{"formula": "orthorhombic CuSr2Zn5", "sg": "Cmcm", "xc": "r²SCAN", "400–700 nm absorption cross section per volume of a sphere in water in the small-particle limit [μm²/μm³]": 21, "700–1350 nm absorption cross section per volume of a sphere in water in the small-particle limit [μm²/μm³]": 3.6}
{"formula": "La5Sb3Br", "sg": "P63/mcm", "xc": "r2SCAN+rVV10", "400–700 nm absorption cross section per volume of a sphere in water in the small-particle limit [μm²/μm³]": 13, "700–1350 nm absorption cross section per volume of a sphere in water in the small-particle limit [μm²/μm³]": 12}
{"formula": "SrAg9Sn2", "sg": "R-3m", "xc": "r²SCAN", "400–700 nm absorption cross section per volume of a sphere in water in the small-particle limit [μm²/μm³]": 22, "700–1350 nm absorption cross section per volume of a sphere in water in the small-particle limit [μm²/μm³]": 2.8}
{"formula": "monoclinic AgAuMg4", "sg": "C2/m", "xc": "r²SCAN", "400–700 nm absorption cross section per volume of a sphere in water in the small-particle limit [μm²/μm³]": 10, "700–1350 nm absorption cross section per volume of a sphere in water in the small-particle limit [μm²/μm³]": 3.3}
{"formula": "Ba2Pd3SnSb4", "sg": "P-4m2", "xc": "r2SCAN+rVV10", "400–700 nm absorption cross section per volume of a sphere in water in the small-particle limit [μm²/μm³]": 19, "700–1350 nm absorption cross section per volume of a sphere in water in the small-particle limit [μm²/μm³]": 7.7}
{"formula": "ScZrFeNi", "sg": "P4mm", "xc": "r²SCAN", "400–700 nm absorption cross section per volume of a sphere in water in the small-particle limit [μm²/μm³]": 15, "700–1350 nm absorption cross section per volume of a sphere in water in the small-particle limit [μm²/μm³]": 5.7}
{"formula": "Y2Ni4Sn3", "sg": "Cmce", "xc": "r²SCAN", "400–700 nm absorption cross section per volume of a sphere in water in the small-particle limit [μm²/μm³]": 18, "700–1350 nm absorption cross section per volume of a sphere in water in the small-particle limit [μm²/μm³]": 6.3}
{"formula": "orthorhombic ordered Sr2.5Ca0.5Ag", "sg": "Immm", "xc": "r²SCAN", "400–700 nm absorption cross section per volume of a sphere in water in the small-particle limit [μm²/μm³]": 67, "700–1350 nm absorption cross section per volume of a sphere in water in the small-particle limit [μm²/μm³]": 6.6}
{"formula": "orthorhombic GaLaMg", "sg": "Pnma", "xc": "r²SCAN", "400–700 nm absorption cross section per volume of a sphere in water in the small-particle limit [μm²/μm³]": 14, "700–1350 nm absorption cross section per volume of a sphere in water in the small-particle limit [μm²/μm³]": 3.5}
{"formula": "monoclinic dimolybdenum phosphide", "sg": "P2_1/m", "xc": "r²SCAN", "400–700 nm absorption cross section per volume of a sphere in water in the small-particle limit [μm²/μm³]": 8.8, "700–1350 nm absorption cross section per volume of a sphere in water in the small-particle limit [μm²/μm³]": 3.3}
{"formula": "monoclinic As4HfLa2Y", "sg": "P2/m", "xc": "r2SCAN+rVV10", "400–700 nm absorption cross section per volume of a sphere in water in the small-particle limit [μm²/μm³]": 11, "700–1350 nm absorption cross section per volume of a sphere in water in the small-particle limit [μm²/μm³]": 5.5}
{"formula": "Ca4LaIn5", "sg": "P4/mmm", "xc": "r²SCAN", "400–700 nm absorption cross section per volume of a sphere in water in the small-particle limit [μm²/μm³]": 21, "700–1350 nm absorption cross section per volume of a sphere in water in the small-particle limit [μm²/μm³]": 5.8}
{"formula": "La3YO", "sg": "Pm-3m", "xc": "r2SCAN+rVV10", "400–700 nm absorption cross section per volume of a sphere in water in the small-particle limit [μm²/μm³]": 19, "700–1350 nm absorption cross section per volume of a sphere in water in the small-particle limit [μm²/μm³]": 4.6}
{"formula": "hexagonal AlHf6In2", "sg": "P-62m", "xc": "r²SCAN", "400–700 nm absorption cross section per volume of a sphere in water in the small-particle limit [μm²/μm³]": 18, "700–1350 nm absorption cross section per volume of a sphere in water in the small-particle limit [μm²/μm³]": 5.7}
{"formula": "cubic gadolinium monosulfide", "sg": "Fm-3m", "xc": "r²SCAN", "400–700 nm absorption cross section per volume of a sphere in water in the small-particle limit [μm²/μm³]": 58, "700–1350 nm absorption cross section per volume of a sphere in water in the small-particle limit [μm²/μm³]": 5.8}
{"formula": "L21 HfInRh2", "xc": "r²SCAN", "400–700 nm absorption cross section per volume of a sphere in water in the small-particle limit [μm²/μm³]": 12, "700–1350 nm absorption cross section per volume of a sphere in water in the small-particle limit [μm²/μm³]": 6.1}